DFT results

With r2SCAN, we obtain for MoWNb2S8 (P3m1, no. 156) (remark: doubtful) an electronic density of states near the Fermi level (within about 0.4 eV) of 0.340 states/eV per atom. With LDA, we obtain for Li6CoCl8 (Fm-3m) (remark: doubtful: the average over energy may be far from the value at the Fermi level itself, and can even change the other way) an electronic density of states near the Fermi level (within about 0.4 eV) of 0.270 states/eV per atom and a spin polarization around the Fermi energy of -86.81 %. With r²SCAN+rVV10, we obtain for Sb4SeS (P3m1, no. 156) (remark: doubtful) an electronic density of states near the Fermi level (within about 0.4 eV) of 0.425 states/eV per atom. With SCAN, we obtain for cadmium telluride (I4/mmm, no. 139) (remark: doubtful) an electronic density of states near the Fermi level (within about 0.4 eV) of 0.321 states/eV per atom. Calculations on MoW2TaS8 (Pmm2, no. 25) (-3% strain along [100], no Poisson relaxation) with r²SCAN+rVV10 yield an electronic density of states near the Fermi level (within about 0.4 eV) of 0.254 states/eV per atom, an E_strained − E_unstrained of 13.43 meV per atom and a tension-positive uniaxial stress of -7.918 GPa. With PBE, we obtain for SiC (Pmm2) (+1.5% biaxial strain in the (100) plane) an electronic density of states near the Fermi level (within about 0.4 eV) of 0.132 states/eV per atom. Calculations on Al2Ta3Ti3C4 (P-3m1, no. 164) ((11-20) plane strained biaxially by +1.6%, remaining dimensions unchanged) with optB88-vdW yield an electronic density of states near the Fermi level (within about 0.4 eV) of 0.308 states/eV per atom. Calculations on Cu6SeS5 (P3m1) (at 4.5 GPa) with PBE yield an electronic density of states near the Fermi level (within about 0.4 eV) of 0.315 states/eV per atom. With PBE, we obtain for Ni2CoRuSi8 (Cmmm, no. 65) an electronic density of states near the Fermi level (within about 0.4 eV) of 0.284 states/eV per atom. With revTPSS, we obtain for WNbO5 (Pmc2_1, no. 26) an electronic density of states near the Fermi level (within about 0.4 eV) of 0.262 states/eV per atom. Calculations on SnWS4 (Pmma, no. 51) (+1% strain along [010], no Poisson relaxation) with LDA (remark: doubtful) yield an electronic density of states near the Fermi level (within about 0.4 eV) of 0.323 states/eV per atom. With PBEsol, we obtain for TiNbCo4 (Pmma) an electronic density of states near the Fermi level (within about 0.4 eV) of 1.433 states/eV per atom, a spin polarization around the Fermi energy of -10.51 % and a maximum site-projected spin moment of 0.403 μ_B. As measured, unstrained FeMnAs (P4/nmm) has an ordered moment of 3.6 μB (for Mn, neutron diffraction). With PBEsol, we obtain for FeMnAs (P4/nmm, no. 129) ((001) in-plane biaxial strain of +0.5%) an electronic density of states near the Fermi level (within about 0.4 eV) of 0.758 states/eV per atom, a maximum site-projected spin moment of 2.994 μ_B, an E_strained − E_unstrained of 0.604 meV per atom and an average in-plane stress (σ_xx + σ_yy)/2 (tensile > 0) of 1.229 GPa. Calculations on AlGaNAs (Pm, no. 6) with PBEsol yield an electronic density of states near the Fermi level (within about 0.4 eV) of 0.057 states/eV per atom. With LDA, we obtain for WNbCN (Cm, no. 8) an electronic density of states near the Fermi level (within about 0.4 eV) of 0.141 states/eV per atom. With PBEsol, we obtain for TiHf2N3 (C2/m, no. 12) (-3% [001] uniaxial strain) an electronic density of states near the Fermi level (within about 0.4 eV) of 0.332 states/eV per atom, an E_strained − E_unstrained of 12.86 meV per atom and a tension-positive uniaxial stress of -12.84 GPa. Calculations on WTa6B7 (C2/m, no. 12) (lattice fixed to that of Ta6WC7) with PBEsol yield an electronic density of states near the Fermi level (within about 0.4 eV) of 0.206 states/eV per atom. Calculations on AlV3C2 (P6_3/mmc, no. 194) with optB88-vdW yield an electronic density of states near the Fermi level (within about 0.4 eV) of 0.517 states/eV per atom. With PBEsol, we obtain for Co7Mo3Nb3 (R3m, no. 160) (-1% [0001] uniaxial strain) an electronic density of states near the Fermi level (within about 0.4 eV) of 1.149 states/eV per atom. Calculations on pyrite-type palladium diselenide with optB88-vdW yield an electronic density of states near the Fermi level (within about 0.4 eV) of 0.589 states/eV per atom. With PBE, we obtain for CuGaCr4S8 (F-43m) (+2% uniaxial strain along [111], other dimensions held) (remark: doubtful) an electronic density of states near the Fermi level (within about 0.4 eV) of 0.105 states/eV per atom, a spin polarization around the Fermi energy of 43.66 % and a tension-positive uniaxial stress of 2.970 GPa. Calculations on Al3Ga3Pd4La2 (P6/mmm, no. 191) ((10-10) plane strained biaxially by +2%, remaining dimensions unchanged) with PBE yield an electronic density of states near the Fermi level (within about 0.4 eV) of 0.449 states/eV per atom, an E_strained − E_unstrained of 10.46 meV per atom and an average in-plane stress (σ_xx + σ_yy)/2 (tensile > 0) of 4.156 GPa. With PW91, we obtain for Zn6AuNi5 (Pmmm, no. 47) an electronic density of states near the Fermi level (within about 0.4 eV) of 0.342 states/eV per atom. Calculations on Cu2Co2PtIr (P3m1, no. 156) (+1.5% [0001] uniaxial strain) with PBEsol yield an electronic density of states near the Fermi level (within about 0.4 eV) of 1.016 states/eV per atom, a spin polarization around the Fermi energy of -45.76 %, a maximum site-projected spin moment of 1.752 μ_B, an E_strained − E_unstrained of 2.737 meV per atom and a tension-positive uniaxial stress of 4.773 GPa.